DFT results

With DFT-PBEsol, we obtain for cubic Ag3Cu (space group #221) a phonon-limited resistivity at 300 K of 2.4 μΩ cm.
With MACE-MPA-0 (machine-learned potential), we obtain for cubic Ag2Sb (space group #225) a bulk modulus of 56 GPa.
With DFT-PBEsol, we obtain for MgCd2S3 (space group P3m1) (+1.2% biaxial strain in the (0001) plane) a lattice constant a of 4.135 Å, a lattice constant c of 9.867 Å, a density of 3.925 g/cm³, a mean distance to the nearest neighbour of 2.494 Å, a shortest distance from Cd to its first shell of neighbours of 2.528 Å and a longest distance from Cd to its first shell of neighbours of 2.534 Å.
With DFT-r2SCAN, we obtain for monoclinic Hf2Mg2As3P (space group #6) a mean distance from As to its 6 nearest neighbours of 2.729 Å and a mean distance from P to its 6 nearest neighbours of 2.685 Å.